Simulation summary

At the GGA-PBEsol level, AlN, layered hexagonal, buckling suppressed by constraint, cation-site dopants Mg (16.7%) and Zr (16.7%) (in-plane lattice fixed to that of wurtzite (0001) at -2% biaxial strain, one Al32Mg8Zr8N48 special quasirandom structure) (remark: not checked against measurements) shows a lattice constant a of 3.186 Å and a lattice constant c of 4.634 Å.
According to GGA-PBEsol, polar orthorhombic (Pca21) ZrO2 with N on 1.56% of the anion sites and H on 1.56% of the anion sites (stress-free, Zr32O62NH cell) (remark: not checked against measurements) has a lattice constant a of 5.252 Å, a lattice constant b of 5.051 Å and a lattice constant c of 5.077 Å.
At the LDA level, zinc blende ZnO with Li on 4.17% of the cation sites and B on 4.17% of the cation sites (stress-free, one quasi-random Zn44Li2B2O48 cell) (remark: not checked against measurements) shows a lattice constant a of 4.438 Å.
At the r2SCAN+rVV10 level, (Y, Ta) co-doped SrZrO3 perovskite (1 Y and 1 Ta on Zr sites per 8 f.u.) (most stable configuration found, fully relaxed, P-1 symmetry, pseudocubic a ≤ b ≤ c) (remark: not checked against measurements) shows a lattice constant a of 4.099 Å, a lattice constant b of 4.106 Å, a lattice constant c of 4.113 Å, a volume per formula unit of 69.21 Å³, a mean bond angle at the anions that join octahedra of 155.1 degrees and a largest deviation of a cell angle from 90° of 0.5 degrees.
At the r²SCAN level, AlN, layered hexagonal, buckling suppressed by constraint, cation-site dopants Zn (16.7%) and Si (16.7%) (in-plane lattice fixed to that of wurtzite (0001) at +1% biaxial strain, one Al32Zn8Si8N48 special quasirandom structure) (remark: not checked against measurements) shows a lattice constant a of 3.134 Å and a lattice constant c of 4.520 Å.
At the GGA-PBEsol level, Zn-doped anatase TiO2 (1 Zn substituting for Ti and 1 interstitial Zn per 16 formula units) (lowest-energy configuration found, zero stress, space group Pm, axes of the ideal anatase cell with a ≤ b) (remark: not checked against measurements; functionals give different space groups) shows a lattice constant a of 3.791 Å, a lattice constant b of 3.822 Å, a lattice constant c of 9.543 Å and a volume per formula unit of 34.56 Å³.
At the RPBE level, cubic CoFe [Pm-3m] shows a lattice constant a of 2.874 Å. Experiment gives it a = 2.85 Å (simple cubic).
According to LDA, layered hexagonal (held flat) Al0.67Sc0.33N with As on 4.17% of the anion sites (stress-free, one quasi-random Al32Sc16N46As2 cell) (remark: not checked against measurements) has a lattice constant a of 3.462 Å and a lattice constant c of 4.226 Å.
At the r2SCAN+rVV10 level, layered hexagonal (held flat) GaN with Sr on 8.33% of the cation sites and Hf on 8.33% of the cation sites (stress-free, one quasi-random Ga40Sr4Hf4N48 cell) (remark: not checked against measurements) shows a lattice constant a of 3.417 Å and a lattice constant c of 4.738 Å.
At the r2SCAN+rVV10 level, zinc blende Zn0.67Mg0.33O with Hf on 4.17% of the cation sites and compensating vacancies on 4.17% of the cation sites (stress-free, one quasi-random Zn28Mg16Hf2O48 cell) (remark: not checked against measurements) shows a lattice constant a of 4.540 Å.
According to LDA, Mg+Ge co-substituted AlN in the zinc blende structure (cation site fractions: Mg 25%, Ge 25%) (no applied stress, one SQS realization with cell contents Al24Mg12Ge12N48) (remark: not checked against measurements) has a lattice constant a of 4.431 Å.
According to r²SCAN, arsenic-substituted Al0.67Sc0.33N in the layered hexagonal structure held planar, with 2.08% of anion sites occupied by As (no applied stress, one SQS realization with cell contents Al32Sc16N47As) (remark: not checked against measurements) has a lattice constant a of 3.443 Å and a lattice constant c of 4.358 Å.